A two-dimensional crystal of InSe was studied in PBEsol+D3(BJ), where its harmonic average of the effective mass of holes over crystal directions equals 6.733 m₀.

Within LDA, hcp Ni is found to have a density of electronic states g(E) within roughly 0.2 eV on either side of the Fermi level of 1.888 states/eV per atom, an average vF of 2.255 10⁵ m/s, a degree of spin polarisation around EF of -83.26 %, a maximum atom-resolved spin moment of 0.647 μB and a total energy with respect to the face-centered cubic phase of 27.09 meV atom⁻¹. In the lab, Ni (fcc, Fm-3m) shows an ordered moment of 0.6 μB (for Ni, 0 K, neutron diffraction).

Within rev-vdW-DF2, PbZnSe2 (P-6m2) is found to have a volume of 31.1 A^3/atom.

Within rev-vdW-DF2, Pb2Si4C5Ge (P3m1) is found to have a volume of 14.5 A^3/atom.

Within PET-MAD-S 1.6+D3(BJ) (machine-learned potential), K4Ag2AsBi (Amm2) is found to have a volume of 31.6 A^3/atom.

Within rev-vdW-DF2, WPtTe4 (Cm) is found to have a volume of 26.2 A^3/atom.

Within PBE, GeHf2O6 (C2) is found to have an average electron effective mass of 0.63 m₀.

Ga6P5As (P3m1) ([0001], [1-100] shear strain component = +6.75%) was studied in PBEsol, where its strain energy equals 11.88 meV atom⁻¹ and its shear stress equals 2.735 GPa.